Calculated properties

Crystal; Space group; Method; Mean energy of a set of vacancies [eV]
CrMn6Ge6; No. 191; r²SCAN; 0.94
CaCu5-type YCu5; P6/mmm; r²SCAN; 1.24
SrCu3Al5; No. 63; r²SCAN; 1.21
AcCuGa6; No. 123; r²SCAN; 0.87
Mn3FeAl4; P4/mmm; r²SCAN; 1.71
La2Mn3ZnGe4; No. 115; r²SCAN; 1.16
CaAl4; No. 139; r²SCAN; 0.71
LaMg4Rh2; No. 136; r²SCAN; 1.47
Y4CoCu3; No. 25; r²SCAN; 1.37
BaPtSn3; No. 107; r²SCAN; 1.29
Mn5Si3-type Y5Si3; -; r2SCAN+rVV10; 1.93
Hf3Ni4Ge2Si2; No. 71; r²SCAN; 1.73
LaNiGa; No. 14; r²SCAN; 1.62
Sc3PtCu2; No. 164; r²SCAN; 1.33
LiCo5Al6; No. 65; r²SCAN; 1.08
ScNi3Ga2; No. 194; r²SCAN; 1.36
Ho3Fe2Ni7; No. 166; r²SCAN; 1.60
B2 DyCd; -; r²SCAN; 1.43
TiNiSi-type MnCoSi; -; r²SCAN; 1.87
FeNi4; Cmmm; r²SCAN; 1.61
BaPd3Ag2; No. 191; r²SCAN; 1.23
Co7Ge; Pmm2; r²SCAN; 1.34
Pr2MgSi2; P4/mbm; r²SCAN; 2.15
MnNi3Ge2; No. 194; r²SCAN; 0.34